formula	symmetry	functional	result
monoclinic Li5AsO	C2/m, #12	the RPA on the volume (on r2SCAN's orbitals)	volume by the RPA 12.28 Å³ per atom
rhombohedral NaCa3RuO6	R-3c, #167	HSE06 hybrid DFT	computed least direct gap 2.86 eV
trigonal HgPd3Te4	P-3m1, #164	r2SCAN+rVV10	volume 23.9 Å³ per atom
rhombohedral Ta2O3	R-3, #148	r2SCAN meta-GGA	magnetic moment 0.00 μB per atom
rhombohedral La3MoO6	R-3, #148	r2SCAN+U	volume 16.5 Å³ per atom
RuSF2	P21/c	r2SCAN+rVV10	volume 13.9 Å³ per atom
tetragonal ferric antimonate	I4_1md, #109	r2SCAN+U	volume 11.1 Å³ per atom
LiV4Co2B12	Immm	r2SCAN meta-GGA	computed band gap 0.00 eV
trigonal scandium(III) fluoride	P3_121, #152	r2SCAN meta-GGA	magnetic moment 0.00 μB per atom
triclinic Sr5Ti5O13	P-1, #2	r2SCAN+U	density 4.85 g/cm³; energy above competing phases 62 meV/atom
Zr3MoN5	C2/m	r2SCAN meta-GGA	formation energy -1.50 eV per atom
trigonal ZnGa(CN2)N	P3m1, #156	r2SCAN+rVV10	density 4.53 g/cm³; energy above competing phases 65 meV/atom; cohesive energy 4.75 eV/atom